Calculated properties

compound	symmetry	case	method	remark	result
RuNi3Si4	Pm	-	LDA	-	density of states within about 0.2 eV of the Fermi level 0.231 states/eV per atom
Mg2ZnPb2	P2/c	-	rev-vdW-DF2	-	density of states within about 0.2 eV of the Fermi level 0.420 states/eV per atom
AgScV2O6	P4/mmm	-	rSCAN	-	density of states within about 0.2 eV of the Fermi level 0.306 states/eV per atom; spin polarisation near the Fermi level 95.81 %
Hf4CN3	I4/mmm	at 12 GPa	r²SCAN	-	density of states within about 0.2 eV of the Fermi level 0.236 states/eV per atom
CaGaN	P4/nmm	+0.8% equibiaxial strain in (001)	PBE	-	density of states within about 0.2 eV of the Fermi level 0.147 states/eV per atom
PtRhCu2	R3m	-	PBE	-	density of states within about 0.2 eV of the Fermi level 1.054 states/eV per atom; mean Fermi velocity 3.401 10⁵ m/s
PtPdNi2Ge4	Pm	-	revTPSS	-	density of states within about 0.2 eV of the Fermi level 0.347 states/eV per atom
ZrCoGe2Si2	R3m	-	r²SCAN	-	density of states within about 0.2 eV of the Fermi level 0.261 states/eV per atom
PtInAl	F-43m	+3.6% equibiaxial strain in (001)	PBE	-	density of states within about 0.2 eV of the Fermi level 0.404 states/eV per atom; mean Fermi velocity 10.33 10⁵ m/s; energy relative to the unstrained cell 19.85 meV/atom; mean in-plane stress, positive in tension 4.574 GPa
TaMoCN	Pmm2	-	SCAN	-	density of states within about 0.2 eV of the Fermi level 0.108 states/eV per atom
ZrPdSe4	P2/m	-1.2% [001] uniaxial strain	rev-vdW-DF2	-	density of states within about 0.2 eV of the Fermi level 0.318 states/eV per atom; energy relative to the unstrained cell 0.636 meV/atom; uniaxial stress, positive in tension -0.614 GPa
Re2S3Se	P3m1	at 1.5 GPa	LDA	-	density of states within about 0.2 eV of the Fermi level 0.874 states/eV per atom
SnSSe	P63mc	-	PBE+D3(BJ)	-	density of states within about 0.2 eV of the Fermi level 0.387 states/eV per atom
Ba2TiTaO6	P4/mmm	-1% biaxial strain in the (001) plane	PBE+rVV10L	-	density of states within about 0.2 eV of the Fermi level 0.232 states/eV per atom; energy relative to the unstrained cell 3.341 meV/atom; mean in-plane stress, positive in tension -3.837 GPa
CoNiSi4	R-3m	-	PW91	-	density of states within about 0.2 eV of the Fermi level 0.183 states/eV per atom
SnSiTe	P4/nmm	-	r2SCAN+rVV10	-	density of states within about 0.2 eV of the Fermi level 0.370 states/eV per atom
MgCu2-type LuAl2	-	+1.5% equibiaxial strain in (001)	r²SCAN	-	density of states within about 0.2 eV of the Fermi level 0.541 states/eV per atom
B2 LaMg	-	-	PBE	-	density of states within about 0.2 eV of the Fermi level 1.014 states/eV per atom; mean Fermi velocity 3.734 10⁵ m/s
B4N3As	Pmm2	+0.5% biaxial strain in the (100) plane	PBE+D3(BJ)	-	density of states within about 0.2 eV of the Fermi level 0.049 states/eV per atom
Fe2CoPt	R3m	-	r²SCAN	-	density of states within about 0.2 eV of the Fermi level 0.534 states/eV per atom; mean Fermi velocity 4.605 10⁵ m/s; spin polarisation near the Fermi level -43.19 %; largest spin moment on one atom 3.044 μB
PbTi2HfO6	P4/mmm	-	WC	doubtful	density of states within about 0.2 eV of the Fermi level 0.364 states/eV per atom
niobium(III) nitride (NbN)	Fm-3m	-	r²SCAN	doubtful	density of states within about 0.2 eV of the Fermi level 0.433 states/eV per atom
FeCo2Pt	P-6m2	in the FeCo2Ni lattice	PBEsol	doubtful	density of states within about 0.2 eV of the Fermi level 1.422 states/eV per atom
W3Mo	P2/m	-	PBEsol	-	density of states within about 0.2 eV of the Fermi level 0.499 states/eV per atom; mean Fermi velocity 7.209 10⁵ m/s
SrGaAl2Si	P-3m1	under uniaxial strain of +2% in the [1-100] direction, other dimensions fixed	RPBE	-	density of states within about 0.2 eV of the Fermi level 0.327 states/eV per atom
Ag2MnSnS4	I-42m	+1% equibiaxial strain in (001)	revPBE	doubtful	density of states within about 0.2 eV of the Fermi level 0.066 states/eV per atom; spin polarisation near the Fermi level 19.34 %
NbZr2CGe2	I-4m2	-	PBE	doubtful	density of states within about 0.2 eV of the Fermi level 0.632 states/eV per atom
Al4TeSeP2	Fmm2	at 6 GPa	PBE	-	density of states within about 0.2 eV of the Fermi level 0.338 states/eV per atom
Mo3IrCuAl3	P3m1	+2% equibiaxial strain in (0001)	LDA	-	density of states within about 0.2 eV of the Fermi level 0.549 states/eV per atom
PtNiGeSi	Pm	-	PBEsol	-	density of states within about 0.2 eV of the Fermi level 0.260 states/eV per atom
Cr3B4	Immm	+4.5% biaxial strain in (100), no Poisson relaxation	PBEsol	-	density of states within about 0.2 eV of the Fermi level 0.725 states/eV per atom; energy relative to the unstrained cell 69.70 meV/atom; mean in-plane stress, positive in tension 29.68 GPa
ordered Ta0.5Nb0.5Ru3	P4/mmm	+1.5% [100] uniaxial strain	LDA	-	density of states within about 0.2 eV of the Fermi level 1.172 states/eV per atom